Simulation summary

Calculations on a substitutional Ir impurity at the Ti site in Ti-Ag compound Ti2Ag (I4/mmm, #139) (1 out of 18) with HSEsol yield a D(E) averaged from about 0.4 eV below to about 0.4 eV above EF of 0.552 states/eV per atom. With HLE17, we obtain for Al8As3N4P (Cm, #8) a D(E) averaged from about 0.4 eV below to about 0.4 eV above EF of 0.024 states/eV per atom. Calculations on BiCoO3 (bismuth cobalt oxide) (Pnma, #62) with vdW-DF-cx yield a D(E) averaged from about 0.4 eV below to about 0.4 eV above EF of 0.485 states/eV per atom. Calculations on a substitutional Sn impurity at the Al site (site 5 of 5) in La-Au-Al compound La2AuAl7 (C222, #21) (1 out of 21) with PBEsol yield a D(E) averaged from about 0.4 eV below to about 0.4 eV above EF of 0.412 states/eV per atom. With r2SCAN+rVV10, we obtain for the Mn-Cr-Ir compound MnCrIr6 (P-6m2, #187) a D(E) averaged from about 0.4 eV below to about 0.4 eV above EF of 0.826 states/eV per atom, a DOS spin polarization near EF of 42.10 %, a maximum local spin moment of 3.215 μ_B and an alloy formation enthalpy from the P63/mmc parent compounds CrIr3 and MnIr3 of -3.842 meV atom⁻¹. Calculations on Co substituting for Ru (13-fold site) in MoRu3Si2 (P4/mmm) (1 in 12) with HSE06 yield a D(E) averaged from about 0.4 eV below to about 0.4 eV above EF of 0.268 states/eV per atom. Calculations on a neutral Sn antisite on the In site in MnIn2SnO6 (manganese indium tin oxide) (R-3, #148) (cell size N_atoms = 30) with vdW-DF2 (remark: not the ground state) yield a D(E) averaged from about 0.4 eV below to about 0.4 eV above EF of 0.054 states/eV per atom, a DOS spin polarization near EF of -12.54 %, a M_tot per cell of 14.89 μ_B and a maximum local spin moment of 4.452 μ_B. Calculations on a neutral O vacancy (5-fold site) in NaSr2Ta3O9 (P-3m1) (30-atom cell) with HSE06 yield a D(E) averaged from about 0.4 eV below to about 0.4 eV above EF of 0.238 states/eV per atom. Calculations on Sr2ScCuO6 (strontium scandium copper oxide) (Fm-3m, #225) with r²SCAN yield a D(E) averaged from about 0.4 eV below to about 0.4 eV above EF of 0.451 states/eV per atom. With HSE06, we obtain for Ru substituting for Co (site 1 of 2) in Ti6Co7Al16 (Fm-3m) (1 in 7) a D(E) averaged from about 0.4 eV below to about 0.4 eV above EF of 0.313 states/eV per atom, a DOS spin polarization near EF of -9.06 %, a M_tot per cell of 7.282 μ_B and a maximum local spin moment of 1.103 μ_B. Calculations on Si substituting for Al (site 8 of 15) in Co4Al13 (Pnnm) (1 in 78) with r2SCAN+rVV10 yield a D(E) averaged from about 0.4 eV below to about 0.4 eV above EF of 0.298 states/eV per atom. With BLYP, we obtain for the Cu-In compound Cu11In9 (P2/m, #10) a D(E) averaged from about 0.4 eV below to about 0.4 eV above EF of 0.258 states/eV per atom. With HISS, we obtain for the Mn-Fe-Ni compound MnFe2Ni2 (P4/mmm, #123) a D(E) averaged from about 0.4 eV below to about 0.4 eV above EF of 0.331 states/eV per atom, a DOS spin polarization near EF of -40.22 % and a maximum local spin moment of 4.032 μ_B. Calculations on AsC2Hf4S (P-6m2, #187) with HISS yield a D(E) averaged from about 0.4 eV below to about 0.4 eV above EF of 0.264 states/eV per atom. With r²SCAN, we obtain for a neutral vacancy on the Zn sublattice in Zn-In compound Zn2In3 (P63/mmc, #194) (cell size N_atoms = 30) a D(E) averaged from about 0.4 eV below to about 0.4 eV above EF of 0.369 states/eV per atom. Calculations on a substitutional Li impurity at the Mg site (12-fold site) in Mg-Sc-Cu compound Mg2ScCu (C2/m, #12) (1 out of 16) with PBEsol yield a D(E) averaged from about 0.4 eV below to about 0.4 eV above EF of 0.687 states/eV per atom.